DFT results

DFT (r2SCAN) run on oxygen interstitial close to the amorphous HfO2/amorphous InGaZn4O7 interface, host a-HfO2, depth from interface 1: 1.2 Å, bonded neighbors: 2 O at q = +2, 2 Hf and 1 Zn at q = -2 (remark: one site in one model; a metastable level in HSE06; the glass itself may hold the carrier; the defect moves or rebonds away from this site; the same calculation in HSE06 missed its lab check) finished: 0/-1 trap level above the valence band edge of amorphous InGaZn4O7 = 0.99 eV
hybrid DFT (HSE06) run on oxygen interstitial close to the amorphous Al2O3/amorphous InGaZn4O7 interface, distance to interface 2 = 5.4 Å, in a-Al2O3, CN(O) = 1 at q = +2, CN(Al) = 4 at q = -2 (remark: one site in one model; one charge is only metastable; the glass itself may hold the carrier; the defect moves or rebonds away from this site; its depth differs with its charge; this method missed its lab check) finished: 0/-1 trap level above the valence band edge of amorphous InGaZn4O7 = 2.71 eV, trap level (0/-1) below EC of a-InGaZn4O7 = -0.24 eV, 0/-1 trap level above the valence band edge of amorphous Al2O3 = 2.51 eV, trap level (0/-1) below EC of a-Al2O3 = 2.93 eV